Computed values

Q: What does PBEsol give for Ni$_{7}$Zr$_{2}$Hf$_{2}$Ge$_{6}$ (No. 69) (remark: doubtful: it includes the strain energy of another functional's geometry)?
A: The Hf$_{4}$Ni$_{7}$Ge$_{6}$–Zr$_{4}$Ni$_{7}$Ge$_{6}$ mixing energy (Im$\bar{3}$m endmembers as reference) is -0.805 meV per atom.